[PBEsol] SmBiPo (Pnma): f-electron excitation energy to the unoccupied bands in the Hubbard-I approximation = 6.4 eV
[r²SCAN] MnIF7 (C2/m): density = 3.89 g/cm³, energy relative to competing phases = 163 meV atom⁻¹, cohesive energy Ec = 3.18 eV per atom
[r²SCAN] TaPt2 (I4/mmm): magnetization M = 0.00 μB/atom
[r2SCAN+rVV10] YH2Br (R-3m): density = 4.55 g/cm³, energy relative to competing phases = -17 meV atom⁻¹, cohesive energy Ec = 3.89 eV per atom